- rhombohedral perovskite AlLaO3, +1.5% [1-100]/[11-20] shear strain: PBEsol+D3(BJ) energy relative to the unstrained structure 0.553 meV/atom, stress in shear 1.406 GPa
- rock-salt BaO, +1.2% biaxial strain parallel to (001): optB88-vdW energy relative to the unstrained structure 2.718 meV/atom, mean in-plane stress σ_∥ (positive = tensile) 1.700 GPa
- B5Bi2As2Sb (R3m), -1% biaxial strain parallel to (0001): r²SCAN+SOC energy relative to the unstrained structure 2.889 meV/atom, mean in-plane stress σ_∥ (positive = tensile) -2.740 GPa
- Al3PAs2 (P63mc), under uniaxial strain of -1% in the [1-100] direction: DFT-PBEsol energy relative to the unstrained structure 0.786 meV/atom, σ_uniaxial (tensile > 0) -1.104 GPa
- GeS2 (I-42d), ε_biax = +3% in the (001) plane, all other strains zero: DFT-PBEsol energy relative to the unstrained structure 3.413 meV/atom, mean in-plane stress σ_∥ (positive = tensile) 1.036 GPa
- Ga5N3As2 (R3m), ε_biax = +2% in the (10-10) plane, all other strains zero: PBEsol0 energy relative to the unstrained structure 11.21 meV/atom, mean in-plane stress σ_∥ (positive = tensile) 5.838 GPa
- AlInPAs (Pmm2), -2.4% biaxial strain parallel to (010): MACE-MPA-0+D3(BJ) (machine-learned potential) energy relative to the unstrained structure 12.88 meV/atom, mean in-plane stress σ_∥ (positive = tensile) -3.603 GPa
- B3NP2 (Imm2), -3% uniaxial strain along [010]: DFT-PBEsol energy relative to the unstrained structure 13.66 meV/atom, σ_uniaxial (tensile > 0) -15.57 GPa
- Al3Ga3P2Sb4 (P3m1), under uniaxial strain of +1.5% in the [11-20] direction: GAM energy relative to the unstrained structure 1.278 meV/atom, σ_uniaxial (tensile > 0) 1.157 GPa
- ZnK4Sb2 (R-3m), +1% biaxial strain parallel to (10-10): PET-OMAD-S+D3(BJ) (machine-learned potential) energy relative to the unstrained structure 0.645 meV/atom, mean in-plane stress σ_∥ (positive = tensile) 0.280 GPa
- InGaBAlP4 (Pm), under uniaxial strain of -3.6% in the [001] direction, other dimensions fixed: DFT-r2SCAN energy relative to the unstrained structure 15.75 meV/atom, σ_uniaxial (tensile > 0) -7.404 GPa
- Al2BAs3 (I-4m2), +1.5% biaxial strain parallel to (001): SCAN+rVV10 energy relative to the unstrained structure 4.115 meV/atom, mean in-plane stress σ_∥ (positive = tensile) 2.224 GPa
- SnPb3Se4 (R-3m), -1% biaxial strain parallel to (0001): DFT-r2SCAN energy relative to the unstrained structure 1.397 meV/atom, mean in-plane stress σ_∥ (positive = tensile) -0.776 GPa
- GeSiO4 (Cmmm), -1% biaxial strain parallel to (001): rigid-ion Morse (force field) energy relative to the unstrained structure 2.734 meV/atom, mean in-plane stress σ_∥ (positive = tensile) -5.054 GPa
- ReRbCl6 (R-3), +1% biaxial strain parallel to (10-10): SevenNet-0 (machine-learned potential) energy relative to the unstrained structure 0.216 meV/atom, mean in-plane stress σ_∥ (positive = tensile) 0.110 GPa
- WZ InP, under uniaxial strain of +0.75% in the [1-100] direction: DFT-r2SCAN energy relative to the unstrained structure 0.421 meV/atom, σ_uniaxial (tensile > 0) 0.717 GPa
- CaMg2P2 (P-3m1), -1.2% uniaxial strain along [0001]: DFT-PBEsol energy relative to the unstrained structure 0.869 meV/atom, σ_uniaxial (tensile > 0) -1.053 GPa
- V2ZnO6 (C2), +3.6% [010]/[001] shear strain: DFT-PBEsol energy relative to the unstrained structure 1.687 meV/atom, stress in shear 1.135 GPa
- Al5As4Sb (I-4m2), under uniaxial strain of -1% in the [001] direction: DFT-r2SCAN energy relative to the unstrained structure 0.560 meV/atom, σ_uniaxial (tensile > 0) -0.733 GPa
- thortveitite (Sc2Si2O7) (C2/m), +2.4% biaxial strain in the (001) plane: DFT-r2SCAN energy relative to the unstrained structure 9.963 meV/atom, mean in-plane stress σ_∥ (positive = tensile) 5.673 GPa
- WZ GaAs, -1% biaxial strain parallel to (11-20): MS1 energy relative to the unstrained structure 1.823 meV/atom, mean in-plane stress σ_∥ (positive = tensile) -1.176 GPa
- Li4HF3 (Pm-3m), +0.75% [110]/[001] shear strain: PET-MAD-S 1.6 (machine-learned potential) energy relative to the unstrained structure 0.076 meV/atom, stress in shear 0.429 GPa
- NaLiTa2S4 (P-3m1), -0.5% biaxial strain in the (0001) plane: DFT-PBEsol energy relative to the unstrained structure 0.676 meV/atom, mean in-plane stress σ_∥ (positive = tensile) -1.149 GPa
- AlIn4As4Sb (R3m), +1.5% [1-100]/[11-20] shear strain: DFT (LDA) energy relative to the unstrained structure 0.601 meV/atom, stress in shear 0.472 GPa
- InLiTe2 (P-3m1), under uniaxial strain of +1.5% in the [11-20] direction, other dimensions fixed: r²SCAN+rVV10 energy relative to the unstrained structure 1.334 meV/atom, σ_uniaxial (tensile > 0) 1.038 GPa
- Cs3PS3 (R3m), under uniaxial strain of -0.75% in the [1-100] direction: BLYP (remark: doubtful: it relaxed to a cell whose proportions differ from the given one's by over 8%) energy relative to the unstrained structure 0.033 meV/atom, σ_uniaxial (tensile > 0) -0.047 GPa
- Nb (Im-3m), -1.5% uniaxial strain along [001]: MEAM (force field) energy relative to the unstrained structure 1.847 meV/atom, σ_uniaxial (tensile > 0) -2.177 GPa
- Zr3Co (Cmcm), +1.5% shear strain between [010] and [001]: EAM (force field) (remark: doubtful: it relaxed to a cell whose proportions differ from the given one's by over 8%) energy relative to the unstrained structure 0.697 meV/atom, stress in shear 0.763 GPa
- Zn2SrF6 (C2/m), +2.4% biaxial strain parallel to (001): DFT-r2SCAN energy relative to the unstrained structure 4.540 meV/atom, mean in-plane stress σ_∥ (positive = tensile) 2.020 GPa
- HP3-SiS2, +1.6% biaxial strain parallel to (001): DFT-PBEsol energy relative to the unstrained structure 0.643 meV/atom, mean in-plane stress σ_∥ (positive = tensile) 0.359 GPa
- SnTe (R-3m), ε_biax = +1.5% in the (0001) plane, all other strains zero: r²SCAN+rVV10 energy relative to the unstrained structure 4.335 meV/atom, mean in-plane stress σ_∥ (positive = tensile) 1.343 GPa
- CdMgS2 (R3m), ε_biax = +1.5% in the (0001) plane, all other strains zero: mBEEF energy relative to the unstrained structure 3.917 meV/atom, mean in-plane stress σ_∥ (positive = tensile) 1.979 GPa